* Ru(Me-amd) adsorbed on Ru/Si-terminated CsCl-type RuSi(110), Me-amd: N,N'-dimethylacetamidinate: rev-vdW-DF2 shortest Ru–Si bond length between adsorbate and surface 2.35 Å, nearest-neighbor distance from adsorbate Ru to surface Ru 2.45 Å, Ru–N bond distance in the adsorbate 2.09 Å, d_max(C-N) within the adsorbate 1.44 Å, Ru–C bond distance in the adsorbate 2.48 Å, intramolecular C–C bond length of the adsorbed species 1.50 Å